r²SCAN gives tetragonal MnRhIr (I4mm) a density ρ of 14.12 g cm⁻³, a cohesive energy per atom of 5.54 eV/atom and a density of states at the Fermi energy of 0.838 per eV per atom.